DFT results

[LC-ωPBE-D3(BJ)/SMD//B3LYP-D4] oxidation of Si(SiH₃)F₂-H at its Si-H bond by H₂O₂ with added HF in aqueous solution (cluster model of Si), nonconcerted oxidation, 3 additional explicit H₂O, 1 M preformed etchant complex (remark: this method missed its lab check; in ωB97M-V/SMD it lies below a neighboring minimum, so is no barrier from that side): G_rel of the Si–O bond-forming, H-transfer transition state TS1 (25 °C, zero at separated reactants) = 34.5 kJ mol⁻¹